r2SCAN+rVV10 run on Cd2Sn2As3P (C2) finished: electron band mass = 0.03 m₀
r2SCAN meta-GGA run on ZrAuSn₂ (P4/mmm) finished: minimum gold–tin bond distance d_min = 3.06 Å, minimum zirconium–tin bond distance d_min = 3.06 Å